DFT results

We ran r2SCAN on the (110) surface of HfTiNbPd [P4mm] (6.9 Å film) and found that its theoretical band gap Eg is 0.00 eV.